crystal	space group	functional	remark	E_f [eV/atom]
CaLaAlO4	I4mm	GGA-PBE	-	-3.16
In2GaAlSb4	P3m1	MACE-MPA-0 (machine-learned potential)	-	-0.13
Ga3RuC4	Immm	vdW-DF	doubtful: it includes the strain energy of another functional's geometry	0.82
Hf2N2O	I4/mmm	DFT-LDA	doubtful: it includes the strain energy of another functional's geometry	-2.47
Be3NBi	Pmmm	GGA-PBE	-	0.08
In2NP	P-6m2	DFT-LDA	doubtful: it includes the strain energy of another functional's geometry	0.56
Bi2TiAlO6	Amm2	GGA-PBE	doubtful: it includes the strain energy of another functional's geometry	-1.97
Sc2CrAsP	Pnma	GGA-PBE	-	-0.90
La2PbGeO6	I4/m	GGA-PBE	-	-2.28
ordered Mg0.25Hg0.75S	Pm	r²SCAN	-	-0.55
ordered TiSi0.75Ge0.25	Fmmm	MACE-MPA-0 (machine-learned potential)	-	-0.51
Si4GeSn3	P2	revTPSS	-	0.14